With scalar-relativistic ωB97M-V, we obtain for an isolated pair of neutral He and Pb atoms (lowest electronic state found, relative to the separate atoms) (remark: not checked against measurements; lacks spin-orbit coupling, which matters here) an interatomic potential energy U(r) at r = 0.6 Å of 169.4 eV, an interatomic potential energy U(r) at r = 0.7 Å of 104.5 eV, an interatomic potential energy U(r) at r = 0.8 Å of 66.62 eV, an interatomic potential energy U(r) at r = 0.9 Å of 43.09 eV, an interatomic potential energy U(r) at r = 1 Å of 28.08 eV and an interatomic potential energy U(r) at r = 1.1 Å of 18.44 eV.
With scalar-relativistic PBE0, we obtain for an isolated pair of neutral Ti and Tl atoms (lowest electronic state found, relative to the separate atoms) (remark: not checked against measurements; lacks spin-orbit coupling, which matters here) an interatomic potential energy U(r) at r = 1.6 Å of 17.06 eV, an interatomic potential energy U(r) at r = 1.8 Å of 7.633 eV, an interatomic potential energy U(r) at r = 2 Å of 2.724 eV, an interatomic potential energy U(r) at r = 2.2 Å of 0.399 eV and an interatomic potential energy U(r) at r = 2.4 Å of -0.601 eV.
Calculations on an isolated neutral V–Nb atom pair (state: lowest found, energy reference: free atoms) with scalar-relativistic LDA (remark: not checked against measurements) yield an interatomic potential energy U(r) at r = 1.2 Å of 28.79 eV, an interatomic potential energy U(r) at r = 1.3 Å of 13.55 eV, an interatomic potential energy U(r) at r = 1.4 Å of 4.438 eV, an interatomic potential energy U(r) at r = 1.5 Å of -0.691 eV, an interatomic potential energy U(r) at r = 1.6 Å of -3.529 eV and an interatomic potential energy U(r) at r = 1.8 Å of -5.389 eV.
With scalar-relativistic PBE0, we obtain for an isolated pair of neutral Ar and As atoms (lowest electronic state found, relative to the separate atoms) (remark: not checked against measurements) an interatomic potential energy U(r) at r = 0.2 Å of 11013.5 eV, an interatomic potential energy U(r) at r = 0.25 Å of 6742.2 eV, an interatomic potential energy U(r) at r = 0.3 Å of 4364.5 eV, an interatomic potential energy U(r) at r = 0.35 Å of 2981.3 eV, an interatomic potential energy U(r) at r = 0.4 Å of 2135.4 eV and an interatomic potential energy U(r) at r = 0.45 Å of 1575.0 eV.
With scalar-relativistic CCSD(T), we obtain for an isolated neutral H–Mn atom pair (state: lowest found, energy reference: free atoms) (remark: not checked against measurements) an interatomic potential energy U(r) at r = 0.6 Å of 35.87 eV, an interatomic potential energy U(r) at r = 0.7 Å of 20.92 eV, an interatomic potential energy U(r) at r = 0.8 Å of 12.37 eV, an interatomic potential energy U(r) at r = 0.9 Å of 7.141 eV and an interatomic potential energy U(r) at r = 1 Å of 3.853 eV.
Calculations on an isolated neutral Ti–Pb atom pair (state: lowest found, energy reference: free atoms) with scalar-relativistic ωB97M-V (remark: not checked against measurements) yield an interatomic potential energy U(r) at r = 0.3 Å of 10103.6 eV, an interatomic potential energy U(r) at r = 0.35 Å of 6765.6 eV, an interatomic potential energy U(r) at r = 0.4 Å of 4638.3 eV, an interatomic potential energy U(r) at r = 0.45 Å of 3281.6 eV, an interatomic potential energy U(r) at r = 0.5 Å of 2392.7 eV and an interatomic potential energy U(r) at r = 0.6 Å of 1338.6 eV.
Calculations on an isolated neutral Al–Sr atom pair (state: lowest found, energy reference: free atoms) with scalar-relativistic Hartree-Fock (remark: not checked against measurements) yield an interatomic potential energy U(r) at r = 1.1 Å of 78.68 eV, an interatomic potential energy U(r) at r = 1.2 Å of 55.61 eV, an interatomic potential energy U(r) at r = 1.3 Å of 39.17 eV, an interatomic potential energy U(r) at r = 1.4 Å of 27.83 eV, an interatomic potential energy U(r) at r = 1.5 Å of 20.05 eV and an interatomic potential energy U(r) at r = 1.6 Å of 14.68 eV.
Calculations on an isolated neutral Fe–Hf atom pair (state: lowest found, energy reference: free atoms) with scalar-relativistic LDA (remark: not checked against measurements) yield an interatomic potential energy U(r) at r = 0.7 Å of 656.3 eV, an interatomic potential energy U(r) at r = 0.8 Å of 358.9 eV and an interatomic potential energy U(r) at r = 0.9 Å of 200.6 eV.
Calculations on an isolated pair of neutral Si and Te atoms (lowest electronic state found, relative to the separate atoms) with scalar-relativistic PBE0 (remark: not checked against measurements) yield an interatomic potential energy U(r) at r = 2 Å of -3.543 eV.
Calculations on an isolated pair of neutral Si and I atoms (lowest electronic state found, relative to the separate atoms) with scalar-relativistic Hartree-Fock (remark: not checked against measurements) yield an interatomic potential energy U(r) at r = 2 Å of 0.319 eV and an interatomic potential energy U(r) at r = 2.2 Å of -1.413 eV.
Calculations on an isolated neutral Cu–Ir atom pair (state: lowest found, energy reference: free atoms) with scalar-relativistic MP2 (remark: not checked against measurements; lacks spin-orbit coupling, which matters here) yield an interatomic potential energy U(r) at r = 1.6 Å of 6.775 eV, an interatomic potential energy U(r) at r = 1.8 Å of 1.063 eV, an interatomic potential energy U(r) at r = 2 Å of -1.377 eV and an interatomic potential energy U(r) at r = 2.2 Å of -2.151 eV.
With scalar-relativistic MP2, we obtain for an isolated neutral Si–Ni atom pair (state: lowest found, energy reference: free atoms) (remark: not checked against measurements; far from CCSD(T), as second order isn't enough) an interatomic potential energy U(r) at r = 1.3 Å of 8.308 eV, an interatomic potential energy U(r) at r = 1.4 Å of 2.675 eV, an interatomic potential energy U(r) at r = 1.5 Å of -1.129 eV, an interatomic potential energy U(r) at r = 1.6 Å of -3.671 eV and an interatomic potential energy U(r) at r = 1.8 Å of -6.276 eV.